{"compound": "bare amorphous InGaZnO4 substrate", "system": "Br atom (bonded to 2 Zn of the surface) of reacted HBr (split into Br (on Zn) and H (on O)), coverage 0.86 per nm²", "method": "r2SCAN on r2SCAN+rVV10 geometries", "remark": "one small patch, and a learned potential made the glass; other products may be lower", "ground-state QTAIM charge of Br [e]": -0.55, "Bader charge on core-ionised Br, counting the hole's positive charge [e]": 0.12, "adsorbate's uptake of Bader electrons in response to core ionisation (overstates the charge transfer)": 0.33}
{"compound": "Ru(0001) with 1 ML of H in fcc sites", "system": "Br atom (bonded to 3 Ru of the surface) of adsorbed atomic Br, coverage 0.99 per nm²", "method": "r2SCAN on r2SCAN+rVV10 geometries", "remark": "a bond of the surface opens", "ground-state QTAIM charge of Br [e]": -0.31, "Bader charge on core-ionised Br, counting the hole's positive charge [e]": 0.06, "adsorbate's uptake of Bader electrons in response to core ionisation (overstates the charge transfer)": 0.63}